{"formula": "oxidative attack of H2O2 on the Si–Si bond of SiH2(OH)–Si(OH)3 (a cluster representing silicon) in water", "case": "pathway other than the lowest located, oxidation via two or more elementary steps, 3 additional waters treated explicitly, 1 molar etchant", "xc": "DLPNO-CCSD(T)/CBS//B3LYP-D4 plus ωB97M-V/SMD solvation", "remark": "this method missed its lab check", "ΔG‡ at 25 °C (maximum rise in G from the reactants or any prior minimum) [kJ/mol]": 93.1}
{"formula": "dipolar dissociation (DD) channel e⁻ + WH2F3 → H⁻ + [WHF3]⁺ + e⁻ (gas phase)", "xc": "B2GP-PLYP-D3(BJ)//ωB97X-D3(BJ)", "remark": "not checked against measurements", "0 K thermochemical threshold energy [eV]": 10.18}
{"formula": "gas-phase ion-pair process e⁻ + NH2OH → NH2⁺ + OH⁻ + e⁻", "case": "parent molecule: hydroxylamine", "xc": "B2GP-PLYP-D3(BJ)//ωB97X-D3(BJ)", "remark": "not checked against measurements", "0 K thermochemical threshold energy [eV]": 11.87}
{"formula": "the aqueous cleavage of the Si-O bond of Si(OH)2-O in the ring Si(OH)2O(SiH2O)4 (a cluster model of SiO2) by H3PO4", "case": "3 further explicit waters, etchant at 1 mol/L, associative path", "xc": "ωB97M-V/C-PCM//B3LYP-D4", "remark": "this method missed its lab check; in ωB97M-V/SMD it lies below a neighboring minimum, so is no barrier from that side", "activation free energy from the separated reactants to the first transition state (Si–O bond formation) at 25 °C [kJ/mol]": 42.3}
{"formula": "Rh", "sg": "Fm-3m", "case": "free-standing 0.76 nm thick (100) film, 4 atomic layers, with 6.9 Cl atoms/nm² adsorbed in an ordered layer on the top face", "xc": "PBEsol on rescaled r²SCAN geometries", "density of states at the Fermi energy per conductor atom [states/(eV atom)]": 1.64}
{"formula": "O_i in a-Ga-Zn-O (Ga:Zn = 1:2)", "case": "site forming a peroxide O–O dimer in charge state 0, first O bound to Zn (1.92 Å) and Zn (2.08 Å), second to Ga (1.88 Å) and Zn (2.03 Å)", "xc": "HSE06 (relaxed in HSE06)", "remark": "a learned potential made the glass; not checked against measurements, and a related check on crystals missed; the RPA puts such levels lower in energy; one site in one model; includes a lasting rearrangement of the glass", "trap depth Ec − Et (0/2−) [eV]": 1.37}
{"formula": "the aqueous cleavage of the Si-Si bond of Si(SiH3)(OH)2-SiH3 (a cluster model of silicon) by water", "case": "3 further explicit waters, in pure water, direct path with no adduct", "xc": "PBE0-D3(BJ)/SMD//B3LYP-D4", "remark": "this method missed its lab check", "free energy of the pre-reaction complex with respect to the isolated reactants at 25 °C [kJ/mol]": 5.7, "first-step activation free energy measured from the separated reactants (Si–O formation with Si–Si scission and H transfer, 25 °C) [kJ/mol]": 82.9, "Gibbs free energy of the intermediate (bond cleaved, new group on the central atom) relative to the separated reactants at 25 °C [kJ/mol]": 70.3, "relative Gibbs energy of TS2 (hydrogen transfer, 25 °C, separated reactants as zero) [kJ/mol]": 67.0, "Gibbs free energy of the product complex relative to the separated reactants at 25 °C [kJ/mol]": -80.8}
{"formula": "HfO2 with the monoclinic P21/c structure and dual cation substitution by Ca (3.12%) and Nb (6.25%)", "case": "0 GPa, Hf29Nb2CaO64 quasirandom supercell, single configuration", "xc": "r²SCAN+rVV10", "remark": "not checked against measurements", "bulk modulus (Voigt–Reuss–Hill average) [GPa]": 184, "modulus of rigidity (Hill average) [GPa]": 101}
{"formula": "Nb6Zn7 intermetallic", "sg": "R-3m", "xc": "optB88-vdW//rev-vdW-DF2", "remark": "not checked against measurements", "ΔEf [eV per atom]": -0.13}
{"formula": "3C-SiC", "sg": "F-43m", "case": "Li on C's site, charge +3, Li relaxed off the site, like an interstitial beside a vacancy", "xc": "GGA-PBEsol", "remark": "from a small supercell, whose images affect the defect strongly", "d(Li–Si) for the 7th closest Si atom among the neighbours of Li and of its initial site [angstrom]": 3.74, "Li–Si bond-stretching force constant (7th closest Si atom among the neighbours of Li and of its original site) [eV/Å²]": -0.1}
{"formula": "rutile-phase TiO2 doped substitutionally with 1 Y in place of Ti and interstitially with 1 H per 16 formula units", "case": "most stable configuration found, fully relaxed cell, P1 symmetry, parent rutile axes a ≤ b, monodomain response at 0 K and fixed strain", "xc": "r²SCAN+rVV10 with PBEsol's Born charges and ε∞", "remark": "this method missed its lab check; the rutile cell can't hold a distortion that may lower it; the cell is polar, so this may be a frozen ferroelectric's response; undoped rutile TiO2 comes out much too soft", "directionally averaged static relative permittivity εr": 230, "static dielectric constant along a": 183, "total (electronic + ionic) dielectric constant along b": 224, "εc(0)": 282}
{"formula": "single carbon atom on the (0001) face of ruthenium", "xc": "GGA-PBEsol", "remark": "the same calculation in r2SCAN+rVV10 missed its lab check on barriers", "lowest hopping diffusion barrier [eV]": 0.806}